TiLi4S4 [I-42m] was studied in r²SCAN (remark: doubtful: it includes the strain energy of another functional's geometry), where its formation enthalpy equals -1.52 eV per atom.